Simulation summary

the gas-phase reaction e + AsOF2 → AsOF + F⁺ + 2e was studied in B2GP-PLYP-D3(BJ)//ωB97X-D3(BJ) (remark: not checked against measurements), where its thermochemical threshold at 0 K equals 19.56 eV.

the gas-phase ion-pair formation e⁻ + Ge(O)Me2 → GeMe2⁺ + O⁻ + e⁻ was studied in B2GP-PLYP-D3(BJ)//ωB97X-D3(BJ) (remark: not checked against measurements), where its thermochemical threshold at 0 K equals 11.27 eV.

the gas-phase dissociative electron attachment e⁻ + AlF3(thf) → AlF2(thf)⁻ (as loosely held pieces) + F (thf: tetrahydrofuran) was studied in ωB97M-V//ωB97X-D3(BJ) (remark: not checked against measurements), where its thermochemical threshold at 0 K equals 5.88 eV.

dissociative electron attachment to gas-phase OsO2F yielding F⁻ and OsO2 was studied in CCSD(T)//ωB97X-D3(BJ) (remark: not checked against measurements; some of this molecule's thresholds have a large triples correction), where its thermochemical threshold at 0 K equals 1.63 eV.

the gas-phase dissociative ionization e⁻ + EtPO3H2 → CH3CHP(O)(OH)2 + H⁺ + 2 e⁻ (parent molecule: ethylphosphonic acid) was studied in B2GP-PLYP-D3(BJ)//ωB97X-D3(BJ) (remark: not checked against measurements), where its thermochemical threshold at 0 K equals 17.70 eV.

Within CCSD(T)//ωB97X-D3(BJ), dissociative electron attachment to gas-phase GaCl(OH2) yielding Cl⁻ and Ga(OH2) (remark: not checked against measurements) is found to have a thermochemical threshold at 0 K of 1.30 eV.

Within r2SCAN-D4//ωB97X-D3(BJ), the gas-phase dissociative electron attachment e⁻ + 4-NCC6H4NH2 → C7H5N2⁻ (SMILES N#Cc1ccc([NH])cc1) + H (parent molecule: 4-aminobenzonitrile) (remark: not checked against measurements) is found to have a thermochemical threshold at 0 K of 1.38 eV.

Within r2SCAN-D4//ωB97X-D3(BJ), the gas-phase ion-pair formation e⁻ + GeCl2(thf) → GeCl2⁻ + THF⁺ + e⁻ (thf: tetrahydrofuran) (remark: not checked against measurements) is found to have a thermochemical threshold at 0 K of 8.21 eV.

the gas-phase dissociative electron attachment e⁻ + SbOBr3 → SbOBr2⁻ + Br was studied in ωB97M-V//ωB97X-D3(BJ) (remark: not checked against measurements), where its thermochemical threshold at 0 K equals -2.05 eV.

Within ωB97M-V//ωB97X-D3(BJ), the gas-phase ion-pair formation e⁻ + CH2=CF → CF⁺ + CH2⁻ + e⁻ (parent molecule: 1-fluorovinyl radical) (remark: not checked against measurements) is found to have a thermochemical threshold at 0 K of 13.77 eV.

the gas-phase dissociative ionization e⁻ + SiF3(OtBu) → SiF3 + OtBu⁺ (rearranged) + 2 e⁻ was studied in PBE0-D3(BJ)//ωB97X-D3(BJ) (remark: not checked against measurements), where its thermochemical threshold at 0 K equals 11.13 eV.

the gas-phase dissociative ionization e⁻ + TaO(OMe)2 → Ta(OMe)2 + O⁺ + 2 e⁻ was studied in PBE0-D3(BJ)//ωB97X-D3(BJ) (remark: not checked against measurements; a ground state's spin is unsure), where its thermochemical threshold at 0 K equals 21.57 eV.